Computed values

Calculations on a N–N defect pair (N_O–N_O) in wurtzite ZnO (charge -1, spin 1/2, about Cs symmetry, nucleus: Zn with 2 N at 1.95 to 1.96 Å and 2 O at 2.01 Å, 1.95 Å from the atom with the most spin) with HSE06 yield a ⁶⁷Zn quadrupolar coupling constant CQ of 4.16 MHz, an EFG asymmetry parameter η of 0.09, a Voronoi spin population of the atom of 0.054 electrons, a local s-channel spin population (PAW-sphere projection) of -0.022 electrons, a p contribution to the site's PAW-sphere spin magnetisation of 0.034 electrons and a Nd↑ − Nd↓ in the atom's PAW sphere of 0.058 electrons.

Calculations on interstitial F next to interstitial H in InGaZnO4 (P2/m) (Ga and Zn ordered in rows, charge +1, spin 1/2, about C1 symmetry, nucleus: Zn with 4 O at 1.96 to 2.02 Å, 2.02 Å from the atom with the most spin) with HSE06 (remark: a lower, rearranged state exists) yield a ⁶⁷Zn quadrupolar coupling constant CQ of 13.7 MHz, an EFG asymmetry parameter η of 0.49, a Voronoi spin population of the atom of 0.002 electrons, a local s-channel spin population (PAW-sphere projection) of -0.003 electrons, a p contribution to the site's PAW-sphere spin magnetisation of -0.003 electrons and a Nd↑ − Nd↓ in the atom's PAW sphere of 0.008 electrons.